Computed values

formula; symmetry; functional; volume per atom [Å³ per atom]
Li7Si2O6(AsO4); C2; DFT (r2SCAN); 9.9
LaPt2Sn2; P4/nmm; DFT (r2SCAN); 22.8